At the LAK on r2SCAN geometries level, a Zn atom (bonded to 4 O at 1.89 to 1.95 Å) in amorphous form of InGaZnO₄ (melt-quench model no. 1, without defects) (remark: such values missed their lab check; a learned potential made the glass) shows a ⁶⁷Zn quadrupole coupling C_Q (eQV_zz/h) of -11.9 MHz.
According to HSE06 ΔSCF on r2SCAN geometries, an In atom (neighbours O at 2.03, 2.12, 2.13, 2.23 and 2.29 Å; nearest metal Ga at 3.09 Å; 2.73 Å from the defect) at interstitial H (charge +1; as a hydroxyl; nearest metals Ga at 2.4 Å, In at 2.7 Å, In at 2.8 Å, Ga at 3.1 Å and Ga at 3.3 Å) in amorphous In-Ga oxide (In:Ga = 1:1) (remark: not checked against measurements; a learned potential made the glass; without the cell's charged background, about 0.2 eV higher per unit of positive charge) has a core-electron binding energy shift ΔCEBE of In 3d from the In mean in the defect-free film of 0.28 eV.
According to r2SCAN+rVV10, the reaction Si-C + H2 → Si-H + H-C of one molecule with one Si-C bond in a-SiOCN (11 at.% H, Si₄₀O₄₀N₁₈C₁₀H₁₄ supercell) (at one 1.83 Å bond picked as typical, with the attacked Si bonded to 1 O, 1 N and 2 C, and the leaving C to 4 Si at angles of 105°, 107° and 117° to the bond) (remark: this method missed its lab check on reaction energies; the glass is a bond-switching model) has a change in Gibbs free energy on reaction at 1 bar per gaseous species and 25 °C of 1.26 eV, a change in Gibbs free energy on reaction at 1 bar per gaseous species and 400 °C of 1.76 eV and a change in Gibbs free energy on reaction at 1 bar per gaseous species and 900 °C of 2.43 eV.
According to r²SCAN, a Mo atom (bonded to 2 O at 2.19 to 2.20 Å and 7 Mo at 2.54 to 3.10 Å; in the electrode's outer plane) in a stack of Mo(110)–amorphous Al₂O₃–Mo(110) junction with O added at an areal density of 6.2 nm⁻² (remark: one small model of the interface; the stack has a lower, rebuilt form) has a Mo Bader charge (ground state) of 0.41 e.